Simulation summary

MACE-MPA-0 (machine-learned potential) predicts that La substituting for Sr in SrMg2InSn (I4mm) (1 in 9) has a ΔE_sub of -0.2 eV.
PBEsol predicts that the S_O defect in cubic KTaO3 (site fraction 1/24) has a ΔE_sub of 4.6 eV.